rhombohedral zirconium disulfide (ZrS2) (R-3m); rVV10; computed E_gap 0.73 eV [measured: ZrS2 (phase not stated): band gap = 1.7 eV (bulk)]
tetragonal Sc4ZrZn (P4/mmm); HSE06; computed E_gap 0.00 eV
monoclinic Al4NPAs2 (Pm); HSE06; computed E_gap 0.42 eV
tetragonal Y2NiIn (P4/mmm); PBEsol+DMFT; computed E_gap 0.00 eV
trigonal Sn6SiC (P3m1); HSE06; computed E_gap 0.00 eV
trigonal TiNb5Al2C4 (P3m1); HSE06; computed E_gap 0.00 eV
orthorhombic calcium peroxide (CaO2) (Cmcm); TASK; computed E_gap 3.74 eV
monoclinic arsenic triselenide, -3% strain along [001], no Poisson relaxation; r²SCAN+rVV10; computed E_gap 1.37 eV [measured: unstrained As2Se3 (monoclinic, P21/c): optical gap = 2.0 eV (single crystal, 10 K, direct-transition fit to absorption edge)]
tetragonal MoZn2Ga (P4/mmm); HSE06; computed E_gap 0.00 eV
CaCu2Sn (R-3m); HSE06; computed E_gap 0.00 eV
rhombohedral La2NiTe (R-3m), lattice parameters set to La2PtTe values; HSE06; computed E_gap 0.00 eV
tetragonal KNaMg2P2 (P4mm); LDA; computed E_gap 1.49 eV